Compound; System; Functional; Remark; Quadrupole coupling C_Q of ⁷¹Ga [MHz]; Field-gradient asymmetry η
amorphous InGaZnO4 of low density (5.53 g/cm³); "Ga atom (bonded to 4 O; 3.58 Å from the defect) at an O vacancy holding one H (charge +1; as H on metal; the missing O was bonded to 1 Ga and 3 Zn; nearest metals Ga at 1.9 Å, Zn at 2.1 Å, Zn at 2.7 Å, Zn at 3.3 Å and Zn at 3.4 Å)"; DFT (r2SCAN); "such values missed their lab check; a learned potential made the glass"; 12.2; 0.84